DFT results

deposition of Mo(s) from MoOCl₃(g) and 3/2 H₂O(g), releasing 5/4 O₂(g) and 3 HCl(g) | optB88-vdW//rev-vdW-DF2 (remark: this method missed its lab check, putting depositions too far uphill) | ZPE-uncorrected reaction energy (electronic energies only) 6.72 eV | reaction free energy at 200 °C with each gas at 1 bar 5.56 eV | reaction free energy at 300 °C with each gas at 1 bar 5.37 eV | reaction free energy at 400 °C with each gas at 1 bar 5.19 eV
gaseous HfF4(thf), name: tetrafluoro(tetrahydrofuran)hafnium | ωB97M-V without VV10//ωB97X-D3(BJ) (remark: not checked against measurements) | mean static electronic polarizability ⟨α⟩ 12.6 Å³
C substituting for Te in free-standing monolayer GaTe | dielectric-dependent range-separated hybrid r²SCAN (remark: such values missed their lab check) | acceptor ionization energy (0/1-) 1.23 eV | (0/1-) acceptor level below the conduction band 1.61 eV | (0/-1) charge transition level relative to the vacuum level -4.86 eV | (1-/2-) double acceptor level above the valence band 3.04 eV | (1-/2-) double acceptor level below the conduction band -0.20 eV | (-1/-2) charge transition level relative to the vacuum level -3.05 eV
otherwise H-passivated Si(110) surface, reaction Si4H10(g) → Si2H5* + Si2H5* (dissociative adsorption) at two bonded surface atoms (bare Si and bare Si), cell cross-section 1.25 nm² parallel to the surface | transition-state theory on HSE06-D3(BJ)//r²SCAN+rVV10 with a CCSD(T) cluster correction (remark: r2SCAN+rVV10 missed its lab check on barriers; a lower path may exist; crowded by its periodic images) | log10(k/s⁻¹) from the adsorbed state at 400 °C 7.9 | log10(k/s⁻¹) from the adsorbed state at 600 °C 9.0 | log10(k/s⁻¹) from the adsorbed state at 800 °C 9.7 | log10(k/s⁻¹) from the adsorbed state at 1000 °C 10.2
the reaction TiI4* + SiI3* → TiI3* + SiI4* on Si-terminated C49-TiSi2(021) (axes a < c < b) | rev-vdW-DF2 (remark: this method missed its lab check; the surface itself rearranges; an adsorbate has partly split; close to its periodic image, so may depend on the cell's size; further bonds break past the saddle; the top lies below the separated reactants or products) | energy barrier measured from the isolated adsorbed reactants 0.51 eV
NH₂/NH-terminated amorphous Si₃N₄ (4.3 NH₂/nm², 4.3 NH/nm²), reaction N-H* + HfCp(NMe2)3 → N-Hf(C5H5)(NMe2)2* + HNMe2 (HfCp(NMe2)3 = (cyclopentadienyl)tris(dimethylamido)hafnium) at a full inhibitor layer of methanesulfonic acid (bound by MeSO3H + NH2* → CH3SO3* + NH3; 3.4 per nm²), cell footprint 1.16 nm² | r²SCAN+rVV10 (remark: not checked against measurements; a spectator ligand has slipped on or left its metal; its edge-sharing tetrahedra may be unusually reactive; one patch of a glass that a learned potential made; the slab has a lower form) | reaction energy to the adsorbed products, relative to the separated reactants 1.57 eV | ΔE_rxn (separated reactants → separated products) 1.69 eV
In-doped 3C-SiC (F-43m, 7.6×10²⁰ cm⁻³, 1.56% of C sites substituted), neutral dopants on a regular lattice, r2SCAN cell of the dopant-free crystal, SOC off | r²SCAN (remark: not checked against measurements) | calculated mean energy of the minority-spin In p level in the gap (above the valence band edge) 1.63 eV | calculated bottom of the minority-spin In p level in the gap (above the valence band edge) 1.27 eV | calculated top of the minority-spin In p level in the gap (above the valence band edge) 1.89 eV | filling of the minority-spin In p level in the gap 67 % | share on In of the minority-spin In p level in the gap 31 %
InGaZnO₄ in the amorphous state, In atom (bonded to 6 O; 3.95 Å from the defect) at an O vacancy holding one H (charge +1; as H on metal; the missing O was bonded to 2 Ga and 1 Zn; nearest metals Ga at 1.8 Å, Zn at 1.8 Å, Ga at 2.9 Å, Zn at 3.8 Å and Ga at 3.9 Å) | LAK on r²SCAN geometries (remark: such values missed their lab check, which had only other elements; a learned potential made the glass) | quadrupole coupling constant C_Q of ¹¹⁵In -255 MHz
4H-SiC [P63mc], Rh on Si's site, 4H polytype, hexagonal (h) Si site, charge +1, no free-carrier scattering, 1e20 defects/cm³, averaged over directions | HSE06 (partly with r²SCAN force constants) + T-matrix and Boltzmann transport (remark: the same calculation in r2SCAN missed its lab check on dopants that give free carriers; the defect's scattering is probably a little low; from a small supercell, whose images affect the defect strongly) | lattice thermal conductivity κ_L at room temperature for a boundary mean free path of 20 nm 26.1 W/m-K | lattice thermal conductivity κ_L at room temperature for a boundary mean free path of 100 nm 56.0 W/m-K | lattice thermal conductivity κ_L at room temperature for a boundary mean free path of 1000 nm 92.6 W/m-K
ionizing electron collision that splits a free PbO molecule to give O + Pb⁺ + 2e | ωB97M-V//ωB97X-D3(BJ) (remark: not checked against measurements; unsure, as CCSD(T) disagrees) | 0 K thermochemical limit for the reaction 10.79 eV
amorphous In-Ga-Zn oxide (In:Ga:Zn = 1:3:2), O atom (neighbours Ga at 1.80 Å (which has 4 O), Ga at 1.83 Å (4 O), Ga at 2.34 Å (5 O); 2.99 Å from the defect) at an O vacancy (charge +2; the missing O was bonded to 1 Ga and 2 Zn; nearest metals Zn at 2.4 Å, Zn at 2.6 Å, Ga at 2.8 Å, Ga at 3.4 Å and Ga at 3.4 Å) | r²SCAN (remark: not checked against measurements; a learned potential made the glass; without the cell's charged background, about 0.2 eV higher per unit of positive charge; with the core hole its sign may differ) | initial-state O 1s core-level shift (CLS) from the mean O binding energy in the defect-free film 0.00 eV | initial-state chemical shift of the O 1s XPS binding energy from the same atom's defect-free value -0.56 eV
rocksalt magnesium oxide, carbon at the oxygen position (C_O), charge +3, spin 1/2, about Cs symmetry, nucleus: O with 6 Mg at 2.07 to 2.15 Å, 2.48 Å from the atom with the most spin | r²SCAN on HSE06 geometries (remark: this charge is never the stable one; in a test radical the isotropic part was over 25% off the all-electron value) | isotropic hyperfine parameter a for ¹⁷O -30.7 MHz | anisotropic part b of the ¹⁷O hyperfine interaction (A∥ = a_iso + 2b) -10.1 MHz